DFT results

Calculations on HfSnO4 (Cmmm) with derived from the study of a defect (r²SCAN, against HSE06's band edges), and from the study of self-trapping (r²SCAN, with the carrier's self-interaction removed) yield a hole-to-proton replacement energy of -1.57 eV.
With derived from the study of a defect (r²SCAN, against HSE06's band edges), and from the study of self-trapping (r²SCAN, with the carrier's self-interaction removed), we obtain for the hydrogen interstitial (H_i) in BaSiO3 (barium metasilicate) (P212121, #19) a hole-to-proton replacement energy of -1.28 eV.
Calculations on interstitial H in La6MoO12 (R-3) with derived from the study of a defect (r²SCAN, against HSE06's band edges), and from the study of self-trapping (r²SCAN, with the carrier's self-interaction removed) yield a hole-to-proton replacement energy of -1.39 eV.
Calculations on Ga3AlO6 (Cm) with derived from the study of a defect (r²SCAN, against HSE06's band edges), and from the study of self-trapping (r²SCAN, with the carrier's self-interaction removed) yield a hole-to-proton replacement energy of -1.35 eV.
With derived from the study of a defect (r²SCAN, against HSE06's band edges), and from the study of self-trapping (r²SCAN, with the carrier's self-interaction removed), we obtain for Zn2TiO4 (zinc orthotitanate) (R-3, #148) a hole-to-proton replacement energy of -1.82 eV.
Calculations on LiZr2Sn3TaO13 (P21, #4) with derived from the study of a defect (r²SCAN, against HSE06's band edges), and from the study of self-trapping (r²SCAN, with the carrier's self-interaction removed) yield a hole-to-proton replacement energy of -2.04 eV.
Calculations on BaHfSi3O9 (P-6c2, #188) with derived from the study of a defect (r²SCAN, against HSE06's band edges), and from the study of self-trapping (r²SCAN, with the carrier's self-interaction removed) yield a hole-to-proton replacement energy of -1.22 eV.
With derived from the study of a defect (r²SCAN, against HSE06's band edges), and from the study of self-trapping (r²SCAN, with the carrier's self-interaction removed), we obtain for BeGa2O4 (R-3, #148) a hole-to-proton replacement energy of -1.38 eV.
With derived from the study of a defect (r²SCAN, against HSE06's band edges), and from the study of self-trapping (r²SCAN, with the carrier's self-interaction removed), we obtain for BaNb2O6 (barium metaniobate) (P4, #75) a hole-to-proton replacement energy of -1.96 eV.
Calculations on LaVO4 (lanthanum vanadate) (I41/a, #88) with derived from the study of a defect (r²SCAN, against HSE06's band edges), and from the study of self-trapping (r²SCAN, with the carrier's self-interaction removed) yield a hole-to-proton replacement energy of -1.53 eV.
With derived from the study of a defect (r²SCAN, against HSE06's band edges), and from the study of self-trapping (r²SCAN, with the carrier's self-interaction removed), we obtain for Y3Zr4O12F (R3) a hole-to-proton replacement energy of -1.23 eV.
With derived from the study of a defect (r²SCAN, against HSE06's band edges), and from the study of self-trapping (r²SCAN, with the carrier's self-interaction removed), we obtain for CaTa2O6 (calcium metatantalate) (Pbcn, #60) a hole-to-proton replacement energy of -1.78 eV.
With derived from the study of a defect (r²SCAN, against HSE06's band edges), and from the study of self-trapping (r²SCAN, with the carrier's self-interaction removed), we obtain for the hydrogen interstitial (H_i) in Ca2Sc2O5 (Pnma, #62) a hole-to-proton replacement energy of -1.04 eV.
Calculations on BaGe3O7 (P21, #4) with derived from the study of a defect (r²SCAN, against HSE06's band edges), and from the study of self-trapping (r²SCAN, with the carrier's self-interaction removed) yield a hole-to-proton replacement energy of -1.72 eV.
With derived from the study of a defect (r²SCAN, against HSE06's band edges), and from the study of self-trapping (r²SCAN, with the carrier's self-interaction removed), we obtain for CaWO4 (calcium tungsten oxide) (I41/a, #88) a hole-to-proton replacement energy of -1.39 eV.
With derived from the study of a defect (r²SCAN, against HSE06's band edges), and from the study of self-trapping (r²SCAN, with the carrier's self-interaction removed), we obtain for HfO2 (hafnium dioxide) (Pca21, #29) a hole-to-proton replacement energy of -1.19 eV.
Calculations on ordered In0.5Ga1.5O3 (Cm, #8) with derived from the study of a defect (r²SCAN, against HSE06's band edges), and from the study of self-trapping (r²SCAN, with the carrier's self-interaction removed) yield a hole-to-proton replacement energy of -1.69 eV.
With derived from the study of a defect (r²SCAN, against HSE06's band edges), and from the study of self-trapping (r²SCAN, with the carrier's self-interaction removed), we obtain for ZnScGaO4 (P2/m, #10) a hole-to-proton replacement energy of -0.97 eV.
Calculations on Ba3In3Ge2TaO14 (P3, #143) with derived from the study of a defect (r²SCAN, against HSE06's band edges), and from the study of self-trapping (r²SCAN, with the carrier's self-interaction removed) yield a hole-to-proton replacement energy of -1.29 eV.
With derived from the study of a defect (r²SCAN, against HSE06's band edges), and from the study of self-trapping (r²SCAN, with the carrier's self-interaction removed), we obtain for alpha-LiGaGeO4 a hole-to-proton replacement energy of -1.51 eV.
With derived from the study of a defect (r²SCAN, against HSE06's band edges), and from the study of self-trapping (r²SCAN, with the carrier's self-interaction removed), we obtain for La3TaO7 (Pnma) a hole-to-proton replacement energy of -1.39 eV.
Calculations on GaWO4F (C2/c, #15) with derived from the study of a defect (r²SCAN, against HSE06's band edges), and from the study of self-trapping (r²SCAN, with the carrier's self-interaction removed) yield a hole-to-proton replacement energy of -2.12 eV.
With derived from the study of a defect (r²SCAN, against HSE06's band edges), and from the study of self-trapping (r²SCAN, with the carrier's self-interaction removed), we obtain for ordered PbZr0.75Ti0.25O3 (I4mm, #107) a hole-to-proton replacement energy of -1.22 eV.
With derived from the study of a defect (r²SCAN, against HSE06's band edges), and from the study of self-trapping (r²SCAN, with the carrier's self-interaction removed), we obtain for interstitial H in CaSnO3 (Pnma) a hole-to-proton replacement energy of -1.37 eV.